Calculations on the reaction in which H₂O₂ in water oxidizes the indium–phosphorus bond of the InP model cluster InCl₂(H₂O)-PH₂ (3 further explicit waters, etchant at 1 mol/L, multistep oxidation) with LC-ωPBE-D3(BJ)/SMD//B3LYP-D4 (remark: this method missed its lab check; includes the metal's uptake of water; the metal may hold too few waters) yield a free energy of the second transition state (In–O bond formation and hydrogen transfer) with respect to the isolated reactants at 25 °C of 59.1 kJ/mol.
With HSE06+D3(BJ), we obtain for an O vacancy with added F near the interface of amorphous Al2O3 on monolayer WSe2 (1.7 Å into the amorphous Al2O3 from interface 1) (remark: one site in one model; this method missed its lab check) an ε(+1/0) − E_VBM (monolayer WSe₂) of 1.63 eV.
Calculations on the band of the antisymmetric N-C stretch of CH3 bonded to N (mixed with the rock of CH3 bonded to N; one mode per cell) at the reacting site before the step O-H* + (O)2Hf(C5H5)(NMe2)* → (O)3Hf(C5H5)* + HNMe2 (earlier: HfCp(NMe2)3 binds at O-H and loses NMe2 as HNMe2, then the grafted group loses NMe2 as HNMe2 to another O-H) on a-SiO₂ terminated by OH at an areal density of 4.1 nm⁻² (1.5 nm² cell) with PBEsol (remark: not checked against measurements; one small patch, and a learned potential made the glass; rough, from few k-points) yield an integrated IR absorption intensity per cell, summed over both in-plane polarisations of 52 km/mol.
Calculations on a free-standing (0001) film of 6 cation layers cut from hexagonal (P-3m1) La₂O₃ (indexed on a 3.9 × 3.9 × 6.1 Å cell, 2×2 cell, bare, doped with 1 Si for La and 1 N for O per 53 Å² cell, dopants in the second cation layer) with r2SCAN+rVV10 (remark: this method missed its lab check) yield a segregation energy, E(Si at this site) − E(Si at slab center) of -0.221 eV per Si.
With r2SCAN+rVV10//rev-vdW-DF2, we obtain for MoOCl₄* on Si-terminated tetragonal MoSi₂(112) precovered with 16.9 Si*/nm² (1.24 nm² cell) (remark: the same calculation in rev-vdW-DF2 missed its lab check on clean surfaces; the surface itself rearranges; the layer rearranges into a lower form than its reference; it may split as it lands; the layer has a lower arrangement that the search missed) a shift in adsorption energy vs. the clean surface (positive if weaker) of -0.14 eV.
With HISS, we obtain for H interstitial in amorphous In-W-O (In:W = 5:1) (165-atom sample no. 4, Fermi level at the conduction band minimum, against ½H2) (remark: a learned potential made the glass; not checked against measurements; includes a lasting rearrangement of the glass) a lowest formation energy over all sites for a hydroxyl next to two trapped electrons at charge -1 of -0.76 eV.
Calculations on an O atom (bonded to 1 In, 1 Ga and 1 Zn; 2.01 Å from the defect) at an O vacancy (charge +2; the missing O was bonded to 3 In; nearest metals In at 2.2 Å, In at 2.4 Å, In at 2.7 Å, Ga at 2.8 Å and Zn at 3.3 Å) in amorphous indium gallium zinc oxide with an atomic ratio of In:Ga:Zn = 2:3:1 with LAK on r2SCAN geometries (remark: such values missed their lab check; a learned potential made the glass; the sign means little, as η is near 1) yield an oxygen-17 quadrupolar coupling C_Q of 3.18 MHz.
Calculations on an O atom (bonded to 1 In and 2 Ga; 3.96 Å from the defect) at an O vacancy with one H 4.1 Å away (charge +1; as H on metal; the missing O was bonded to 3 Ga; the metals nearest to the vacant site are Ga at 2.2 Å, Ga at 2.6 Å, Ga at 2.9 Å, Ga at 3.1 Å and Ga at 3.1 Å) in amorphous InGaO_x (In/Ga = 1/5) with r²SCAN (remark: such values missed their lab check; a learned potential made the glass) yield an oxygen-17 quadrupolar coupling C_Q of 5.55 MHz and an electric field gradient asymmetry parameter of 0.32.
Calculations on the Ti–La complex (Ti_Zr–La_Zr) in monoclinic zirconium(IV) oxide (charge 0, spin 1/2, about C1 symmetry, nucleus: La with 7 O at 2.24 to 2.50 Å, part of the defect, 4.49 Å from the atom with the most spin) with r2SCAN on HSE06 geometries (remark: a lower, rearranged state exists; the isotropic part lacks core polarization) yield an isotropic part of the ¹³⁹La hyperfine tensor of 63.9 MHz and an anisotropic ¹³⁹La hyperfine coupling constant b (A∥ = a + 2b) of 15.9 MHz.
With rev-vdW-DF2//r2SCAN+rVV10, we obtain for the reaction HCl(g) → HCl(surface, split or whole) on initially bare amorphous InGaZnO4, after adsorbing 3.4 HCl per nm² (1.16 nm² cell) (remark: not checked against measurements; a rebuilt layer, which a real surface needn't reach; one patch of a glass that a learned potential made) a cumulative average reaction energy up to this coverage, starting from zero of -2.13 eV and an average ΔE of reaction over the coverage range from 1.7 per nm² to the present coverage of -2.16 eV.
With HSE06, we obtain for Si on Hf's site near the interface of monoclinic HfO2(001) on amorphous SiO2 (1.3 Å into the monoclinic HfO2 from interface 1, at a site bonded to 7 O) (remark: one site in one model; involves a charge at which the stack's own anions bond to each other; this method missed its lab check) an E(+2/0) − Ev, m-HfO₂ of 1.21 eV, a (+2/0) charge transition level below the CBM of monoclinic HfO₂ of 4.47 eV, a defect level (+2/0) above EV of a-SiO₂ of 1.76 eV and an EC − Et (+2/0, a-SiO₂) of 5.71 eV.
Calculations on a Cl atom (bonded to Ti of the surface; one of 2 alike) of reacted SOCl2 (split into OS (on Ti) and 2 × Cl (on Ti)) on bare TiN(100) (coverage 0.86 per nm²) with RPBE ΔSCF on r2SCAN+rVV10 geometries (remark: not checked against measurements; other products may be lower) yield a Cl 2p3/2 binding energy shift relative to Cl bonded to S in gas-phase SOCl₂ (work function of the adsorbate-free surface added) of -5.88 eV.
With ωB97M-V/C-PCM//B3LYP-D4, we obtain for the aqueous cleavage of the Si-Ge bond of Si(GeH3)2(OH)-GeH3 (a cluster model of SiGe) by water (helped by H3PO4) (3 further explicit waters, etchant at 1 mol/L, direct path with no adduct) (remark: this method missed its lab check; ωB97M-V's barriers for Ge and SiGe are far above those from measured etch rates) a ΔG‡(25 °C, largest rise from reactants or any earlier minimum) of 104.2 kJ/mol and a log₁₀(k_TST/s⁻¹) per bond (25 °C, [etchant] = 1 M) of -5.5.
Calculations on the band of the symmetric N-C stretch of CH3 bonded to N (4 modes per cell) at the reacting site after the step Ti(NMe2)4 → Ti(NMe2)3* + NMe2* on bare ruthenium (0001) substrate (1.0 nm² cell) with PBEsol (remark: the product may have lower forms) yield a d_avg of the bonds involved in the stretching mode of 1.453 Å.
With binary-encounter-Bethe (BEB) theory on G0W0 levels//ωB97X-D3(BJ), we obtain for gaseous BMe2(O2CH) (name: (formato)dimethylborane) (remark: not checked against measurements) a total cross section for ionization by electron impact at 100 eV of 12.9 Å², a total cross section for ionization by electron impact at 200 eV of 10.5 Å², a total cross section for ionization by electron impact at 500 eV of 6.33 Å² and a total cross section for ionization by electron impact at 1000 eV of 3.88 Å².
With r2SCAN ΔSCF, we obtain for a Zn atom (neighbours O at 1.89, 1.98 and 2.02 Å; H at 1.69 Å; nearest metal In at 2.88 Å; 1.69 Å from the defect) at interstitial H (charge -1; as H on metal; nearest metals Zn at 1.7 Å, In at 2.0 Å, Zn at 2.5 Å, Zn at 3.2 Å and In at 3.3 Å) in amorphous InZnO_x (In/Zn = 5/1) (remark: not checked against measurements; a learned potential made the glass; usually not the lowest form at this charge; without the cell's charged background, about 0.2 eV higher per unit of positive charge) a ΔEB(Zn 2p) with respect to the pristine-film Zn average of -0.21 eV.